Computed values

Task: estimate the DFT-LDA result for the (110) surface plane of zinc-blende BeO (film thickness 13.4 Å).
Answer: ionization potential 7.52 eV

Q: What does TPSS give for the (11-20) surface plane of alpha-N<sub>2</sub>SZr<sub>2</sub> (film thickness 5.4 Å)?
A: The ionization potential is 3.98 eV.

Q: What does HISS give for a (100) film of AsCuSe<sub>2</sub> (thickness ≈ 8 Å, indices referred to the ordered cell, P substituted for the outermost As)?
A: The ionization potential is 5.87 eV.

Task: estimate the LAK result for the (010) surface plane of GaNOZn [Pmc2<sub>1</sub>] (film thickness 11.2 Å).
Answer: ionization potential 5.95 eV

Q: What does GGA-PBEsol give for the (100) surface of In2AlAsSb2 [I-4m2] (6.6 Å film)?
A: The ionization potential is 4.72 eV.

Task: estimate the r²SCAN result for a (100) film of ordered Cd<sub>0.6</sub>Zn<sub>0.4</sub>S (slab thickness ca. 8 Å, Miller indices {110} in the underlying cubic lattice, Te substitution at the outermost S positions).
Answer: ionization potential 5.06 eV

Q: What does HISS+SOC give for the (11-20) surface plane of ordered CdS<sub>0.75</sub>Te<sub>0.25</sub> [R3m] (film thickness 10.6 Å)?
A: The ionization potential is 6.00 eV.

Task: estimate the N12-SX result for the (100) surface of Sr2TeH2 [I4/mmm] (12.3 Å film).
Answer: ionization potential 2.48 eV

Task: estimate the HSE06+D3 result for a sheet of Mo<sub>2</sub>S<sub>3</sub>Se<sub>3</sub>Ti [Cm] (1L nanosheet) (remark: doubtful).
Answer: ionization potential 6.28 eV

Q: What does r²SCAN give for the (11-20) surface of Cd2SSe [P3m1] (8.4 Å film)?
A: The ionization potential is 6.25 eV.

Task: estimate the r²SCAN result for the (010) surface plane of CaLa<sub>2</sub>O<sub>6</sub>Zr [P2<sub>1</sub>/c] (film thickness 9.0 Å).
Answer: ionization potential 5.52 eV

Q: What does SG4 give for the (11-20) surface plane of BaF<sub>6</sub>Ni [R-3m] (film thickness 11.0 Å)?
A: The ionization potential is 8.15 eV.

Task: estimate the GGA-PBEsol result for the (11-20) surface of Pb3Sn2Se2Te3 [R3m] (4.4 Å film).
Answer: ionization potential 4.66 eV

Task: estimate the MGGAC result for the (100) surface plane of BrO<sub>4</sub>Rb [Pnma] (film thickness 14.1 Å).
Answer: ionization potential 7.52 eV

Q: What does HISS give for a neutral Te vacancy in a sheet of BiSiTe<sub>3</sub> (30-atom host supercell)?
A: The ionization potential is 5.73 eV.

Q: What does MS-B86bl give for a neutral Se-on-S antisite defect (site 2 of 5) in a sheet of Hf<sub>2</sub>S<sub>5</sub>SeSn (27-atom host supercell) (remark: doubtful)?
A: The ionization potential is 6.31 eV.

Q: What does LAK give for the (11-20) surface of Ge3SeTe2 [P3m1] (6.1 Å film)?
A: The ionization potential is 5.05 eV.

Q: What does HSE give for a sheet of GeS<sub>2</sub>Se<sub>2</sub>Sn [P2<sub>1</sub>/m] (3 layers thick) (remark: doubtful)?
A: The ionization potential is 6.69 eV.

Task: estimate the DFT-LDA result for the (010) surface plane of Br<sub>3</sub>K [P-1] (film thickness 12.3 Å).
Answer: ionization potential 6.06 eV

Task: estimate the HISS+SOC result for the (010) surface of Ag2CdSiSeTe3 [Cm] (17.5 Å film).
Answer: ionization potential 5.84 eV

Task: estimate the r²SCAN result for the (100) surface plane of Ba<sub>2</sub>FeO<sub>6</sub>Sr [I4/m] (film thickness 11.8 Å).
Answer: ionization potential 4.39 eV

Q: What does GGA-PBEsol give for the (100) surface of YFeF6 [C2/m] (5.2 Å film)?
A: The ionization potential is 7.99 eV.

Task: estimate the r²SCAN result for the (11-20) surface plane of LaLuO<sub>3</sub> [P3m1] (film thickness 3.7 Å).
Answer: ionization potential 4.66 eV

Q: What does optB88-vdW give for the (100) surface plane of CaF<sub>6</sub>Ti [C2/m] (film thickness 4.1 Å)?
A: The ionization potential is 8.95 eV.